Calculated properties

Task: estimate the DFT (r2SCAN) result for Ga3NAs2 (space group I-4m2, No. 119) (+1% biaxial strain parallel to (001)) (remark: without LO-TO splitting).
Answer: ω_max(Γ) 442 cm-1